{"compound": "4H-silicon carbide", "system": "complex formed by a Be atom occupying a Si lattice site and an As atom occupying a Si lattice site, 4H polytype, charge 0, spin 1/2, on the hexagonal site of Si and the quasi-cubic site of Si, about C1 symmetry, nucleus: Si with 4 C at 1.86 to 1.90 Å, 1.86 Å from the atom with the most spin, the highest in isotropic coupling's size of 3 such", "method": "DD-PBE0 on HSE06 geometries", "remark": "the isotropic part lacks core polarization", "²⁹Si isotropic hyperfine coupling constant [MHz]": 25.6, "²⁹Si dipolar hyperfine coupling T (A∥ = a_iso + 2T) [MHz]": -1.04}
{"compound": "C-type yttria", "system": "complex formed by a Si atom occupying an Y lattice site and a N atom occupying an O lattice site, charge -1, spin 1/2, on the Y site with 6 O at a mean 2.28 Å, about C1 symmetry, nucleus: Si with 3 O at 1.69 to 1.73 Å and 1 N at 1.74 Å, part of the defect, 3.77 Å from the atom with the most spin", "method": "hybrid DFT (HSE06)", "remark": "this charge is never the stable one; the isotropic part lacks core polarization", "²⁹Si isotropic hyperfine coupling constant [MHz]": -18.1, "²⁹Si dipolar hyperfine coupling T (A∥ = a_iso + 2T) [MHz]": -0.82}
{"compound": "silicon", "system": "complex formed by substitutional Se and substitutional In, charge 0, spin 1/2, about C3v symmetry, nucleus: Si with 4 Si at 2.35 to 2.36 Å, 5.82 Å from the atom with the most spin, mean of 3 alike", "method": "DD-PBE0 on HSE06 geometries", "remark": "probably depends on the cell's size; the isotropic part lacks core polarization", "²⁹Si isotropic hyperfine coupling constant [MHz]": -17.2, "²⁹Si dipolar hyperfine coupling T (A∥ = a_iso + 2T) [MHz]": -0.29}
{"compound": "beta-Si3N4", "space_group": "P63/m", "system": "Hf on Si's site next to Hf on Si's site, charge -1, spin 1/2, about C1 symmetry, nucleus: Si with 4 N at 1.67 to 1.76 Å, 2.99 Å from the atom with the most spin", "method": "PBEsol on HSE06 geometries", "remark": "the isotropic part lacks core polarization", "²⁹Si isotropic hyperfine coupling constant [MHz]": -15.3, "²⁹Si dipolar hyperfine coupling T (A∥ = a_iso + 2T) [MHz]": -0.48}
{"compound": "wurtzite AlN", "space_group": "P63mc", "system": "Si on Al's site next to a vacancy of Al, charge +1, spin 3/2, about C1 symmetry, nucleus: Si with 4 N at 1.70 to 1.79 Å, part of the defect, 5.02 Å from the atom with the most spin", "method": "DD-PBE0 on HSE06 geometries", "remark": "the ground state is unsure; the isotropic part lacks core polarization", "²⁹Si isotropic hyperfine coupling constant [MHz]": 2.54, "²⁹Si dipolar hyperfine coupling T (A∥ = a_iso + 2T) [MHz]": -0.16}
{"compound": "baddeleyite (zirconium dioxide)", "system": "complex formed by a Si atom occupying a Zr lattice site and a Si atom occupying a Zr lattice site, charge -1, spin 1/2, about C1 symmetry, nucleus: Si with 4 O at 1.64 to 1.67 Å, part of the defect, 5.87 Å from the atom with the most spin", "method": "hybrid DFT (HSE06)", "remark": "this charge is never the stable one; the isotropic part lacks core polarization", "²⁹Si isotropic hyperfine coupling constant [MHz]": 0.03, "²⁹Si dipolar hyperfine coupling T (A∥ = a_iso + 2T) [MHz]": -0.05}
{"compound": "zinc-blende SiGe", "space_group": "F-43m", "system": "P on Ge's site next to P on Si's site, an ordered alloy, charge +1, spin 1/2, about C3v symmetry, nucleus: Si with 4 Ge at 2.40 Å, 7.95 Å from the atom with the most spin, mean of 3 alike", "method": "r²SCAN on HSE06 geometries", "remark": "the isotropic part lacks core polarization", "²⁹Si isotropic hyperfine coupling constant [MHz]": -20.7, "²⁹Si dipolar hyperfine coupling T (A∥ = a_iso + 2T) [MHz]": -1.47}
{"compound": "quartz (silicon dioxide)", "space_group": "P3₂21, no. 154", "system": "Re atom occupying a Si lattice site, charge +1, spin 1, about C2 symmetry, nucleus: Si with 4 O at 1.59 to 1.66 Å, 3.24 Å from the atom with the most spin, mean of 2 alike", "method": "PBEsol on HSE06 geometries", "remark": "the isotropic part lacks core polarization", "²⁹Si isotropic hyperfine coupling constant [MHz]": -10.0, "²⁹Si dipolar hyperfine coupling T (A∥ = a_iso + 2T) [MHz]": -1.07}
{"compound": "alpha-aluminum oxide", "space_group": "R3̄c, no. 167", "system": "complex formed by a Si atom occupying an Al lattice site and a Si atom occupying an Al lattice site, charge -1, spin 1/2, about C3 symmetry, nucleus: Si with 3 O at 1.79 Å and 1 Si at 2.15 Å, part of the defect and with the most spin", "method": "PBEsol on HSE06 geometries", "remark": "this charge is never the stable one; the isotropic part lacks core polarization", "²⁹Si isotropic hyperfine coupling constant [MHz]": -1244, "²⁹Si dipolar hyperfine coupling T (A∥ = a_iso + 2T) [MHz]": -53.7}
{"compound": "baddeleyite-type hafnia", "system": "complex formed by a Si atom occupying a Hf lattice site and a Si atom occupying a Hf lattice site, charge -1, spin 1/2, about C1 symmetry, nucleus: Si with 4 O at 1.66 to 1.72 Å, part of the defect, 3.97 Å from the atom with the most spin", "method": "DD-PBE0 on HSE06 geometries", "remark": "this charge is never the stable one; the isotropic part lacks core polarization", "²⁹Si isotropic hyperfine coupling constant [MHz]": -4.74, "²⁹Si dipolar hyperfine coupling T (A∥ = a_iso + 2T) [MHz]": 0.27}
{"compound": "zircon-type ZrSiO₄", "system": "complex formed by the H interstitial and the H interstitial, charge +1, spin 1/2, about C1 symmetry, nucleus: Si with 4 O at 1.60 to 1.69 Å, 3.87 Å from the atom with the most spin", "method": "DD-PBE0 on HSE06 geometries", "remark": "this charge is never the stable one; the isotropic part lacks core polarization", "²⁹Si isotropic hyperfine coupling constant [MHz]": -7.55, "²⁹Si dipolar hyperfine coupling T (A∥ = a_iso + 2T) [MHz]": -0.50}
{"compound": "hafnon (hafnium orthosilicate)", "system": "complex formed by the H interstitial and a F atom occupying an O lattice site, charge -1, spin 1/2, about C1 symmetry, nucleus: Si with 1 H at 1.47 Å, 3 O at 1.65 to 1.67 Å and 1 F at 1.98 Å, 3.59 Å from the atom with the most spin", "method": "hybrid DFT (HSE06)", "remark": "this charge is never the stable one; the isotropic part lacks core polarization", "²⁹Si isotropic hyperfine coupling constant [MHz]": -124, "²⁹Si dipolar hyperfine coupling T (A∥ = a_iso + 2T) [MHz]": -3.01}
{"compound": "gallium(III) phosphide", "system": "complex formed by a Ga vacancy and a Si atom occupying a Ga lattice site, charge -1, spin 1/2, about C1 symmetry, nucleus: Si with 4 P at 2.22 to 2.30 Å, part of the defect, 4.54 Å from the atom with the most spin", "method": "DD-PBE0 on HSE06 geometries", "remark": "the isotropic part lacks core polarization", "²⁹Si isotropic hyperfine coupling constant [MHz]": 2.02, "²⁹Si dipolar hyperfine coupling T (A∥ = a_iso + 2T) [MHz]": -0.17}